According to DFT-PBEsol, PdAuZn (space group I4mm) has an elastic constant C13 of 161.4 GPa, an elastic constant C33 of 169.7 GPa, an elastic constant C44 of 72.79 GPa, a Drude plasma energy (mean over directions) of 6.983 eV, a Drude plasma energy (in the basal plane) of 6.575 eV and a Drude plasma energy (along c) of 7.735 eV.

According to DFT-PBEsol, CuCrSe2 (space group R3m) (at 15 GPa) has a lowest optical phonon at the zone centre (negative if imaginary) of 103.6 cm⁻¹.

According to DFT-r2SCAN, Fe2Pt3Co (space group C2/m) has a magnetic moment of 1.7 μB per atom.

At the PET-OMat-S (machine-learned potential) level, NaO3 (space group P21) (+1% strain along the [001] axis, no transverse cell relaxation) (remark: without LO-TO splitting) shows a highest zone-center phonon of 1051 cm⁻¹.

According to PET-MAD-S 1.6 (machine-learned potential), Li2CuBi (space group Cmcm) (remark: without LO-TO splitting) has a highest zone-center phonon of 331 cm⁻¹.

According to DFT (LDA), ScZrNi2 (space group P4/mmm) has a density of states within about 0.2 eV of the Fermi level of 0.962 states/eV per atom and a mean Fermi velocity of 3.882 10⁵ m/s.

According to DFT-r2SCAN, CsScW2O8 (space group P-3m1) has a density of 4.653 g/cm³, a mean distance to the nearest neighbour of 1.920 Å, a lattice constant a of 5.858 Å, a lattice constant c of 8.089 Å and a mean distance from the Sc site to its 6 nearest neighbours of 2.088 Å.

At the DFT-HSE06 level, LuScV2O8 (space group I-4) shows a volume of 11 Å³ per atom.

According to DFT-HSE06, TaV2Ge6 (space group C222) (at the lattice parameters of TaNb2Ge6) has a density of states within about 0.2 eV of the Fermi level of 0.388 states/eV per atom.

At the DFT-PBEsol level, SrAl2C2 (space group P-3m1) shows an elastic Debye temperature of 701.2 K.

At the PET-MAD-S 1.6 (machine-learned potential) level, Y6P3TeSe2 (space group C2/m) shows a shear modulus (Hill average) of 41.90 GPa, a Young's modulus (Hill average) of 103.5 GPa, a Poisson's ratio (Hill average) of 0.235, a longitudinal speed of sound in a polycrystal of 4.848 km/s, a transverse speed of sound in a polycrystal of 2.852 km/s and an elastic Debye temperature of 324.0 K.

According to DFT-HSE06, CoIn4 (space group Pm-3m) has a density of states within about 0.2 eV of the Fermi level of 0.308 states/eV per atom.